Crystal  System  Method  Remark  Adsorption energy relative to that on the clean surface (positive = destabilized) [eV]
CH3OH adsorbed on Mo(110) precovered with 2.3 acac per nm²  1.75 nm² cell, acac: acetylacetonate  RPBE//rev-vdW-DF2  the same calculation in rev-vdW-DF2 missed its lab check on clean surfaces; the layer has a lower arrangement that the search missed; the clean surface's cell may differ in width  0.36